Computed values

compound	symmetry	theory	remark	magnetic moment per atom [Bohr magnetons per atom]
CeCoAl intermetallic	#62	r2SCAN meta-GGA	-	0.00
AgNiF$_5$ (silver nickel fluoride)	#15	r²SCAN+U	-	0.00
K$_4$IrO$_5$ (potassium iridium oxide)	#2	r2SCAN meta-GGA	-	0.00
Lu2Pd2Pb	P4/mbm	r2SCAN meta-GGA	-	0.00
NiPtSi (nickel platinum silicide)	#189	r2SCAN meta-GGA	-	0.00
Mg3MnH7	P6_3/mmc, No. 194	r2SCAN meta-GGA	-	0.00
beta-CsBiS2	P21/c	r²SCAN+rVV10	-	0.00
SmMnC$_2$ (samarium manganese carbide)	#38	r2SCAN meta-GGA	4f moments left out	0.62